Computed values

With PBEsol+DMFT, we obtain for Cr₃PtAu₄ (space group Cmmm) (remark: not the ground state) a computed band-gap energy of 0.00 eV.

With r2SCAN+rVV10, we obtain for a substitutional Pd impurity at the Co site in Ti₂Co₆B (space group Fm3̄m) (1 in 24) (remark: doubtful: it includes the strain energy of another functional's geometry) a substitutional energy of 0.13 eV.